1. the reaction Co(acac)3(g) + 2 SiCl4(g) + 5/2 H2(g) → CoSi2(s) + 2 CH2CO(g) + 7/2 C2H4(g) + 4 CO(g) + 8 HCl(g), acac: acetylacetonate: r2SCAN+rVV10//rev-vdW-DF2 (remark: this method missed its lab check, putting depositions too far uphill) reaction energy (electronic) 17.35 eV, reaction free energy at 200 °C with each gas at 1 bar 7.03 eV, reaction free energy at 300 °C with each gas at 1 bar 5.10 eV, reaction free energy at 400 °C with each gas at 1 bar 3.20 eV
2. reaction Ta(CH3O)5(g) + 2 SiH2Cl2(g) → TaSi2(s) + 5 CO(g) + 15/2 H2(g) + 4 HCl(g): rev-vdW-DF2 (remark: this method missed its lab check, putting depositions too far uphill) reaction energy (electronic) 13.14 eV, reaction free energy at 200 °C with each gas at 1 bar 2.97 eV, reaction free energy at 300 °C with each gas at 1 bar 1.26 eV, reaction free energy at 400 °C with each gas at 1 bar -0.47 eV
3. reaction Co(iPr-dad)2(g) + Al(CH3)3(g) → CoAl(s) + 5 CH3CCH(g) + 4 HCN(g) + 17/2 H2(g), iPr-dad: 1,4-diisopropyl-1,4-diazabutadiene: optB88-vdW//rev-vdW-DF2 (remark: this method missed its lab check, putting depositions too far uphill) reaction energy (electronic) 17.56 eV, reaction free energy at 200 °C with each gas at 1 bar 4.43 eV, reaction free energy at 300 °C with each gas at 1 bar 2.19 eV, reaction free energy at 400 °C with each gas at 1 bar -0.06 eV
4. reaction Ir(MeCp)(chd)(g) + 41/3 O2(g) → Ir(s) + 12 CO2(g) + 25/6 H2(g) + 10/3 H2O(g), chd: 1,3-cyclohexadiene: r2SCAN+rVV10//rev-vdW-DF2 (remark: this method missed its lab check, putting depositions too far uphill) reaction energy (electronic) -55.20 eV, reaction free energy at 200 °C with each gas at 1 bar -58.25 eV, reaction free energy at 300 °C with each gas at 1 bar -58.80 eV, reaction free energy at 400 °C with each gas at 1 bar -59.38 eV
5. the reaction 1/2 [RhCl(PF3)2]2(g) + SiHCl3(g) + 3/2 H2(g) → RhSi(s) + 2 PF3(g) + 4 HCl(g): r2SCAN+rVV10//rev-vdW-DF2 (remark: this method missed its lab check, putting depositions too far uphill) reaction energy (electronic) 2.29 eV, reaction free energy at 200 °C with each gas at 1 bar -0.05 eV, reaction free energy at 300 °C with each gas at 1 bar -0.50 eV, reaction free energy at 400 °C with each gas at 1 bar -0.95 eV
6. the reaction TiBr4(g) + 2 SiHCl3(g) + 2 H2(g) → TiSi(s) + SiCl4(g) + 4 HBr(g) + 2 HCl(g): r2SCAN+rVV10//rev-vdW-DF2 (remark: this method missed its lab check, putting depositions too far uphill) reaction energy (electronic) 5.09 eV, reaction free energy at 200 °C with each gas at 1 bar 3.81 eV, reaction free energy at 300 °C with each gas at 1 bar 3.56 eV, reaction free energy at 400 °C with each gas at 1 bar 3.32 eV
7. reaction Rh(EtCp)(chd)(g) + 13/2 N2H4(g) → Rh(s) + 13 HCN(g) + 15 H2(g), chd: 1,3-cyclohexadiene: rev-vdW-DF2 (remark: this method missed its lab check, putting depositions too far uphill) reaction energy (electronic) 15.70 eV, reaction free energy at 200 °C with each gas at 1 bar -2.30 eV, reaction free energy at 300 °C with each gas at 1 bar -5.18 eV, reaction free energy at 400 °C with each gas at 1 bar -8.12 eV
8. the reaction 4 Zn(C2H5)2(g) + MoCl4(g) → Mo(s) + 4 Zn(C2H5)Cl(g) + 4 C2H4(g) + 2 H2(g): rev-vdW-DF2 (remark: this method missed its lab check, putting depositions too far uphill) reaction energy (electronic) -0.07 eV, reaction free energy at 200 °C with each gas at 1 bar -3.77 eV, reaction free energy at 300 °C with each gas at 1 bar -4.42 eV, reaction free energy at 400 °C with each gas at 1 bar -5.07 eV
9. reaction 9/13 Al3Ta(s) + Al(CH3)3(g) → 10/13 Al4C3(s) + 9/13 TaC(s) + 9/2 H2(g): optB88-vdW//rev-vdW-DF2 (remark: this method missed its lab check, putting depositions too far uphill) reaction energy (electronic) -0.29 eV, reaction free energy at 200 °C with each gas at 1 bar -2.51 eV, reaction free energy at 300 °C with each gas at 1 bar -2.80 eV, reaction free energy at 400 °C with each gas at 1 bar -3.10 eV
10. reaction Mo(N(CH3)2)4(g) + 2 SiH3N(CH3)2(g) → MoSi2(s) + 6 HN(CH3)2(g): rev-vdW-DF2 (remark: this method missed its lab check, putting depositions too far uphill) reaction energy (electronic) -2.91 eV, reaction free energy at 200 °C with each gas at 1 bar -4.42 eV, reaction free energy at 300 °C with each gas at 1 bar -4.82 eV, reaction free energy at 400 °C with each gas at 1 bar -5.21 eV
11. reaction WCl6(g) + 5 SiH4(g) → WSi2(s) + 3 SiCl2(g) + 10 H2(g), per WCl6 consumed: RPBE//rev-vdW-DF2 (remark: this method missed its lab check, putting depositions too far uphill) reaction energy (electronic) -0.42 eV, reaction free energy at 200 °C with each gas at 1 bar -5.02 eV, reaction free energy at 300 °C with each gas at 1 bar -5.89 eV, reaction free energy at 400 °C with each gas at 1 bar -6.77 eV
12. reaction Ti(CH3CH(CH3)O)4(g) + 2 Al(N(CH3)2)3(g) → TiAl2(s) + 4 CH3CHCH2(g) + 2 CH3NCH2(g) + 4 HCN(g) + 4 CO(g) + 13 H2(g): rev-vdW-DF2 (remark: this method missed its lab check, putting depositions too far uphill) reaction energy (electronic) 25.89 eV, reaction free energy at 200 °C with each gas at 1 bar 5.79 eV, reaction free energy at 300 °C with each gas at 1 bar 2.37 eV, reaction free energy at 400 °C with each gas at 1 bar -1.06 eV
13. reaction 7/12 NbSi2(s) + SiH3N(CH3)2(g) → 1/4 Si3N4(s) + 7/12 NbC(s) + 17/12 SiC(s) + 9/2 H2(g): rev-vdW-DF2 (remark: not checked against measurements) reaction energy (electronic) -1.66 eV, reaction free energy at 200 °C with each gas at 1 bar -3.95 eV, reaction free energy at 300 °C with each gas at 1 bar -4.28 eV, reaction free energy at 400 °C with each gas at 1 bar -4.62 eV
14. the reaction 3 Mo(PF3)6(g) + 4/3 SiH3Cl(g) → Mo3Si(s) + 1/3 SiCl4(g) + 18 PF3(g) + 2 H2(g): r2SCAN+rVV10//rev-vdW-DF2 (remark: this method missed its lab check, putting depositions too far uphill) reaction energy (electronic) 11.51 eV, reaction free energy at 200 °C with each gas at 1 bar -2.11 eV, reaction free energy at 300 °C with each gas at 1 bar -4.66 eV, reaction free energy at 400 °C with each gas at 1 bar -7.17 eV
15. the reaction Ni(CO)4(g) + SiH3CH3(g) → NiSi(s) + 4 CO(g) + H2(g) + CH4(g): RPBE//rev-vdW-DF2 (remark: this method missed its lab check, putting depositions too far uphill) reaction energy (electronic) 1.39 eV, reaction free energy at 200 °C with each gas at 1 bar -1.18 eV, reaction free energy at 300 °C with each gas at 1 bar -1.68 eV, reaction free energy at 400 °C with each gas at 1 bar -2.17 eV
16. reaction 10/3 TaSi2(s) + TaCp(CO)4(g) → 2 SiO2(s) + 14/3 SiC(s) + 13/3 TaC(s) + 5/2 H2(g): rev-vdW-DF2 (remark: this method missed its lab check, putting depositions too far uphill) reaction energy (electronic) -15.49 eV, reaction free energy at 200 °C with each gas at 1 bar -15.77 eV, reaction free energy at 300 °C with each gas at 1 bar -15.71 eV, reaction free energy at 400 °C with each gas at 1 bar -15.64 eV
17. reaction 12/7 Ni2Si(s) + NiCp2(g) → 1/7 Ni31Si12(s) + 15/2 C(s) + 5/2 CH4(g): r2SCAN+rVV10//rev-vdW-DF2 (remark: this method missed its lab check, putting depositions too far uphill) reaction energy (electronic) -5.51 eV, reaction free energy at 200 °C with each gas at 1 bar -6.18 eV, reaction free energy at 300 °C with each gas at 1 bar -6.31 eV, reaction free energy at 400 °C with each gas at 1 bar -6.43 eV
18. reaction Co(iPr-dad)2(g) + 1/2 Si2H6(g) → CoSi(s) + 2 CH3CH(CH3)NCCHNC(CH3)CH3(g) + 7/2 H2(g), iPr-dad: 1,4-diisopropyl-1,4-diazabutadiene: rev-vdW-DF2 (remark: this method missed its lab check, putting depositions too far uphill) reaction energy (electronic) 2.22 eV, reaction free energy at 200 °C with each gas at 1 bar -1.24 eV, reaction free energy at 300 °C with each gas at 1 bar -1.84 eV, reaction free energy at 400 °C with each gas at 1 bar -2.44 eV
19. reaction 19/12 TiSi2(s) + TiCpCl3(g) → 19/6 SiC(s) + 11/6 TiC(s) + 3/4 TiCl4(g) + 5/2 H2(g): optB88-vdW//rev-vdW-DF2 (remark: this method missed its lab check, putting depositions too far uphill) reaction energy (electronic) -2.83 eV, reaction free energy at 200 °C with each gas at 1 bar -4.38 eV, reaction free energy at 300 °C with each gas at 1 bar -4.57 eV, reaction free energy at 400 °C with each gas at 1 bar -4.77 eV
20. reaction Ru(cymene)(tmm)(g) + 7/2 chd(g) → Ru(s) + 35/6 C6H6(g) + 13/2 H2(g), chd: 1,3-cyclohexadiene, cymene: p-cymene, tmm: trimethylenemethane: r2SCAN+rVV10//rev-vdW-DF2 (remark: this method missed its lab check, putting depositions too far uphill) reaction energy (electronic) 0.44 eV, reaction free energy at 200 °C with each gas at 1 bar -5.40 eV, reaction free energy at 300 °C with each gas at 1 bar -6.34 eV, reaction free energy at 400 °C with each gas at 1 bar -7.29 eV
21. reaction (CH3)2NNH2(g) → N2(g) + 2 CH4(g): RPBE//rev-vdW-DF2 (remark: not checked against measurements) reaction energy (electronic) -2.30 eV, reaction free energy at 200 °C with each gas at 1 bar -3.86 eV, reaction free energy at 300 °C with each gas at 1 bar -4.13 eV, reaction free energy at 400 °C with each gas at 1 bar -4.41 eV
22. reaction Sc(Me-amd)3(g) + 3 [Al(CH3)2Cl]2(g) → Al3Sc(s) + 3 Al(CH3)Cl2(g) + 3 CH3CHNCH3(g) + 9/2 C2H4(g) + 3 HCN(g) + 6 H2(g), Me-amd: N,N'-dimethylacetamidinate: optB88-vdW//rev-vdW-DF2 (remark: this method missed its lab check, putting depositions too far uphill) reaction energy (electronic) 17.58 eV, reaction free energy at 200 °C with each gas at 1 bar 5.93 eV, reaction free energy at 300 °C with each gas at 1 bar 3.86 eV, reaction free energy at 400 °C with each gas at 1 bar 1.80 eV
23. reaction Ir(CH2CHCH2)3(g) + 1/2 [Al(N(CH3)2)3]2(g) → IrAl(s) + 3 CH3CHCH2(g) + 3 HCN(g) + 3 CH4(g): r2SCAN+rVV10//rev-vdW-DF2 (remark: this method missed its lab check, putting depositions too far uphill) reaction energy (electronic) 1.73 eV, reaction free energy at 200 °C with each gas at 1 bar -4.70 eV, reaction free energy at 300 °C with each gas at 1 bar -5.91 eV, reaction free energy at 400 °C with each gas at 1 bar -7.11 eV
24. reaction Nb(CH3O)5(g) + 2 SiH2Cl2(g) → NbSi2(s) + 5 HCHO(g) + 5/2 H2(g) + 4 HCl(g): rev-vdW-DF2 (remark: this method missed its lab check, putting depositions too far uphill) reaction energy (electronic) 10.31 eV, reaction free energy at 200 °C with each gas at 1 bar 3.97 eV, reaction free energy at 300 °C with each gas at 1 bar 2.87 eV, reaction free energy at 400 °C with each gas at 1 bar 1.78 eV
25. reaction 1/2 [Cu(iPr-amd)]2(g) + 3 Al(CH3)3(g) → CuAl2(s) + Al(iPr-amd)(CH3)2(g) + 7/4 C2H4(g) + 7/2 CH4(g), iPr-amd: N,N'-diisopropylacetamidinate: RPBE//rev-vdW-DF2 (remark: this method missed its lab check, putting depositions too far uphill) reaction energy (electronic) -3.03 eV, reaction free energy at 200 °C with each gas at 1 bar -4.03 eV, reaction free energy at 300 °C with each gas at 1 bar -4.25 eV, reaction free energy at 400 °C with each gas at 1 bar -4.45 eV
26. reaction Ni(iPr-dad)2(g) + 25/2 AlH(CH3)2(g) → NiAl(s) + 23/2 AlH2(CH3)(g) + 17/2 CH3CCH(g) + 4 HCN(g) + 12 H2(g), iPr-dad: 1,4-diisopropyl-1,4-diazabutadiene: optB88-vdW//rev-vdW-DF2 (remark: this method missed its lab check, putting depositions too far uphill) reaction energy (electronic) 32.26 eV, reaction free energy at 200 °C with each gas at 1 bar 13.36 eV, reaction free energy at 300 °C with each gas at 1 bar 10.25 eV, reaction free energy at 400 °C with each gas at 1 bar 7.16 eV
27. overall reaction PtCl2(CO)2(g) + 4 SiH3Cl(g) = PtSi(s) + 3 SiCl2(g) + 2 CO(g) + 6 H2(g): r2SCAN+rVV10//rev-vdW-DF2 (remark: this method missed its lab check, putting depositions too far uphill) reaction energy (electronic) 3.05 eV, reaction free energy at 200 °C with each gas at 1 bar -1.00 eV, reaction free energy at 300 °C with each gas at 1 bar -1.76 eV, reaction free energy at 400 °C with each gas at 1 bar -2.51 eV
28. reaction [NiCl2]2(g) + 4 Si2Cl6(g) → Ni2Si(s) + 7 SiCl4(g): RPBE//rev-vdW-DF2 (remark: this method missed its lab check, putting depositions too far uphill) reaction energy (electronic) -6.01 eV, reaction free energy at 200 °C with each gas at 1 bar -6.66 eV, reaction free energy at 300 °C with each gas at 1 bar -6.76 eV, reaction free energy at 400 °C with each gas at 1 bar -6.86 eV
29. reaction 49/3 CuAl2(s) + Cu(hfac)(vtms)(g) → 2/3 Al2O3(s) + 3 Al4C3(s) + 2 AlF3(s) + 52/3 CuAl(s) + SiC(s) + 13/2 H2(g), hfac: hexafluoroacetylacetonate, vtms: vinyltrimethylsilane, SiC5H12: r2SCAN+rVV10//rev-vdW-DF2 (remark: this method missed its lab check, putting depositions too far uphill) reaction energy (electronic) -29.19 eV, reaction free energy at 200 °C with each gas at 1 bar -31.79 eV, reaction free energy at 300 °C with each gas at 1 bar -32.02 eV, reaction free energy at 400 °C with each gas at 1 bar -32.25 eV
30. reaction 13 Al(C2H5)3(g) + 3 TiF4(g) → Ti3Al(s) + 12 Al(C2H5)2F(g) + 15/2 C2H4(g) + 15/2 C2H6(g): r2SCAN+rVV10//rev-vdW-DF2 (remark: this method missed its lab check, putting depositions too far uphill) reaction energy (electronic) 0.63 eV, reaction free energy at 200 °C with each gas at 1 bar -6.83 eV, reaction free energy at 300 °C with each gas at 1 bar -8.33 eV, reaction free energy at 400 °C with each gas at 1 bar -9.78 eV
31. reaction 5/2 RuSi(s) + Ru(CO)5(g) → 5/2 SiO2(s) + 7/2 Ru(s) + 5 C(s): r2SCAN+rVV10//rev-vdW-DF2 (remark: this method missed its lab check, putting depositions too far uphill) reaction energy (electronic) -13.09 eV, reaction free energy at 200 °C with each gas at 1 bar -11.05 eV, reaction free energy at 300 °C with each gas at 1 bar -10.66 eV, reaction free energy at 400 °C with each gas at 1 bar -10.26 eV
32. the reaction Ti(CH3)2Cp2(g) + 3 Al(C2H5)3(g) → Al3Ti(s) + 12/5 CpH(g) + 9 C2H4(g) + 53/10 H2(g): rev-vdW-DF2 (remark: this method missed its lab check, putting depositions too far uphill) reaction energy (electronic) 9.31 eV, reaction free energy at 200 °C with each gas at 1 bar 0.01 eV, reaction free energy at 300 °C with each gas at 1 bar -1.62 eV, reaction free energy at 400 °C with each gas at 1 bar -3.23 eV